[ωB97X-D3(BJ)] gaseous SnH2(PMe3)⁺, doublet, cation of: dihydrido(trimethylphosphine)tin: Hirshfeld charge on the Sn atom = 0.41 e, Hirshfeld charge on each lone H on the central Sn = -0.04 e, Hirshfeld charge on the trimethylphosphine ligand = 0.68 e, Hirshfeld spin population on the Sn atom = 0.77, Hirshfeld spin population on each lone H on the central Sn = 0.06, Hirshfeld spin population on the trimethylphosphine ligand = 0.10